DFT-PBEsol gives the sodium palladium hydride Na2PdH6 (Fm-3m, cubic) (uniaxial strain ∥ [001]: +2%) a lowest optical phonon at the zone centre (negative if imaginary) of 137.2 cm⁻¹, a mean electronic relative permittivity of 3.612, a long-wavelength refractive index (mean over directions) of 1.901 and a birefringence (extraordinary less ordinary index) of -0.003.